* CH3O transfer from adsorbed Al(CH3CH(CH2)CH3)(CH3O) to the Al-terminated Al3Ta(110) surface leaving adsorbed Al(CH3CH(CH2)CH3): RPBE//rev-vdW-DF2 forward barrier E_a,fwd, referenced to the adsorbed reactant 0.84 eV
* reaction AlH3(N(CH3)3)* → AlH3* + N(CH3)3* on Al/Ni-terminated NiAl(110) precovered with 3.7 (Cp) per nm², supercell area of 1.64 nm²: rev-vdW-DF2 (remark: this method missed its lab check on clean surfaces' barriers; only an estimate, as no saddle converged) forward barrier E_a,fwd, referenced to the adsorbed reactant 0.69 eV, TS energy vs. gas-phase reactant -0.26 eV
* CH3NCH(a) → CH3NC(a) + H(a) on IrAl(110)-Al/Ir: optB88-vdW//rev-vdW-DF2 (remark: the same calculation in rev-vdW-DF2 missed its lab check) forward barrier E_a,fwd, referenced to the adsorbed reactant 1.15 eV
* decomposition of SiH4* into SiH3* and H* over Si-terminated C54 TiSi2(111) with CH3CH(CH3)O preadsorbed at 4.4 × 10¹⁴ cm⁻², supercell area of 1.36 nm²: rev-vdW-DF2 (remark: this method missed its lab check on clean surfaces' barriers; the surface itself rearranges; the layer rearranges into a lower form than its reference; an adsorbed state may be short-lived; it may split as it lands; the layer has a lower arrangement that the search missed; counts from the reactant's rearranged layer; the top may be too high, as its layer is in a higher form than the reactant's; the search may have missed a lower arrangement of the layer) forward barrier E_a,fwd, referenced to the adsorbed reactant 0.69 eV
* the reaction SiO* → O* + Si* on Si-terminated NbSi2(10-12): rev-vdW-DF2 (remark: this method missed its lab check; the surface itself rearranges) forward barrier E_a,fwd, referenced to the adsorbed reactant 0.35 eV, TS energy vs. gas-phase reactant -2.40 eV
* the reaction PF* → F* + P* on Mo(110): RPBE//rev-vdW-DF2 forward barrier E_a,fwd, referenced to the adsorbed reactant 0.58 eV
* surface decomposition of SiHF2* to SiF2* + H* on the Si termination of NiSi2(111): rev-vdW-DF2 (remark: this method missed its lab check) forward barrier E_a,fwd, referenced to the adsorbed reactant 0.87 eV
* surface reaction NH3_ads → NH2_ads + H_ads on Rh(111) with 7.0 × 10¹⁴ cm⁻² of preadsorbed Cl, supercell area of 1.01 nm²: optB88-vdW//rev-vdW-DF2 (remark: the same calculation in rev-vdW-DF2 missed its lab check on clean surfaces' barriers) forward barrier E_a,fwd, referenced to the adsorbed reactant 1.97 eV, reverse barrier referenced to the products adsorbed separately 0.90 eV, TS energy vs. gas-phase reactant 0.77 eV, change in transition-state energy from the clean surface, with both energies relative to the gas 0.47 eV
* the reaction CH3CH(CH3)NCCHN* → CH3C(CH3)NCCHN* + H* on Al/Co-terminated CoAl(110): optB88-vdW//rev-vdW-DF2 (remark: the same calculation in rev-vdW-DF2 missed its lab check) forward barrier E_a,fwd, referenced to the adsorbed reactant 0.81 eV
* CH3C(CH3)N(a) → CH3C(CH2)N(a) + H(a) on NiSi(111)-Ni/Si: r2SCAN+rVV10//rev-vdW-DF2 (remark: the same calculation in rev-vdW-DF2 missed its lab check) forward barrier E_a,fwd, referenced to the adsorbed reactant 0.98 eV
* surface decomposition of SiClI* to SiCl* + I* on the Si termination of TaSi2(10-12): RPBE//rev-vdW-DF2 forward barrier E_a,fwd, referenced to the adsorbed reactant 0.07 eV
* reaction Ir(hfac)* → Ir(CF3C(O)CC(CF3)O)* + H* on Ir(111), hfac: hexafluoroacetylacetonate: r2SCAN+rVV10//rev-vdW-DF2 (remark: the same calculation in rev-vdW-DF2 missed its lab check) forward barrier E_a,fwd, referenced to the adsorbed reactant 1.02 eV
* the reaction Zr(N(CH3)2)2* → Zr(CH3NCH2)(N(CH3)2)* + H* on Si-terminated ZrSi2(021) (axes c < a < b): rev-vdW-DF2 (remark: this method missed its lab check; the barrier may be too low, as DFT didn't follow the whole path) forward barrier E_a,fwd, referenced to the adsorbed reactant 1.00 eV
* dissociation step *CH2CCHCCH2 → *CH2CCH + *CH2C on the (111) facet of Al3Sc terminated by both Al and Sc: optB88-vdW//rev-vdW-DF2 (remark: the same calculation in rev-vdW-DF2 missed its lab check) forward barrier E_a,fwd, referenced to the adsorbed reactant 1.05 eV
* CH2CHCH2(a) → CH2CHCH(a) + H(a) on RhAl(110)-Al/Rh: optB88-vdW//rev-vdW-DF2 (remark: the same calculation in rev-vdW-DF2 missed its lab check) forward barrier E_a,fwd, referenced to the adsorbed reactant 1.13 eV
* loss of one H atom from adsorbed RuO(OH) to the Ru(0001) surface, leaving RuO2* and H*: optB88-vdW//rev-vdW-DF2 (remark: the same calculation in rev-vdW-DF2 missed its lab check) forward barrier E_a,fwd, referenced to the adsorbed reactant 1.04 eV